First-principles data

crystal & functional & O2 dissociation barrier [eV] & dissociative chemisorption energy ΔE_diss of O2 [eV] & work function Φ before O2 reaches the surface [eV] \\
\hline
O2 on Nb(110) with 3/8 ML of preadsorbed O away from the pair & BEEF-vdW (VASP) & 0.00 & -9.12 & 4.85 \\
O2 on Co(0001) with 1/2 ML O* & HSE06 (VASP) & 1.04 & -1.28 & 6.15 \\
O2/Rh(111) (strain ε = -2%, θO = 1/2 ML) & BEEF-vdW (Quantum ESPRESSO, layers: 4) & 0.59 & -0.83 & 6.59 \\
O2 on O/Al(111) (3/8 ML O*, adjacent to the pair) & BEEF-vdW (Quantum ESPRESSO) & 0.00 & -9.91 & 4.34 \\
O2 on Ti(0001), with oxygen at 1/4 ML & BEEF-vdW (VASP) & 0.00 & -10.65 & 4.47 \\